## Y4Pd2Ag (space group R-3m), (10-11) surface, 8.4 Å film
HISS results
near-Fermi-level density of states (DOS, window half-width ≈ 0.2 eV): 0.695 states/eV per atom

## TaPt (space group P4/mmm), (110) surface, 13.8 Å film
r2SCAN meta-GGA results
near-Fermi-level density of states (DOS, window half-width ≈ 0.2 eV): 0.725 states/eV per atom

## (110) Ti₅CN₄ surface (space group I4/mmm, No. 139), 6.3 Å slab
r²SCAN+rVV10 results
near-Fermi-level density of states (DOS, window half-width ≈ 0.2 eV): 0.343 states/eV per atom

## (0001) Au₃Cu₃Ga surface (space group P6₃/m, No. 176), 11.2 Å slab
r2SCAN meta-GGA results
near-Fermi-level density of states (DOS, window half-width ≈ 0.2 eV): 0.318 states/eV per atom

## V2Al3, (100) film, about 9 Å thick ({310} on the underlying cubic axes), with Ga for the outermost Al
HSE06 hybrid DFT results
near-Fermi-level density of states (DOS, window half-width ≈ 0.2 eV): 0.494 states/eV per atom

## Ca₂LaN₂ (space group R3̄m, No. 166)
HISS results
near-Fermi-level density of states (DOS, window half-width ≈ 0.2 eV): 0.127 states/eV per atom

## NiCuIn₄, (101) thin film, film thickness ~7 Å, {111}-oriented with respect to the parent cubic axes
HSE06 hybrid DFT results
near-Fermi-level density of states (DOS, window half-width ≈ 0.2 eV): 0.417 states/eV per atom

## (110) PtAu₄Cu₅ surface (space group P4/mmm, No. 123), 7.9 Å slab
DFT-LDA results
remark: doubtful
near-Fermi-level density of states (DOS, window half-width ≈ 0.2 eV): 0.365 states/eV per atom

## (110) CuAl₄ surface (space group I4/mmm, No. 139), 4.0 Å slab
DFT (PBEsol) results
remark: doubtful
near-Fermi-level density of states (DOS, window half-width ≈ 0.2 eV): 0.545 states/eV per atom

## NbSiSe (space group P4/nmm, No. 129), nanosheet, 1L nanosheet
HSE06+D3(BJ) results
near-Fermi-level density of states (DOS, window half-width ≈ 0.2 eV): 0.293 states/eV per atom

## (110) MgMnAu₂ surface (space group Fm3̄m, No. 225), 4.5 Å slab
HSE06 hybrid DFT results
near-Fermi-level density of states (DOS, window half-width ≈ 0.2 eV): 0.392 states/eV per atom
spin polarization around the Fermi energy: -10.78 %

## (101̄0) Zr₃RhNi₂Ga₃ surface (space group P6̄2m, No. 189), 17.9 Å slab
vdW-DF2 results
near-Fermi-level density of states (DOS, window half-width ≈ 0.2 eV): 0.765 states/eV per atom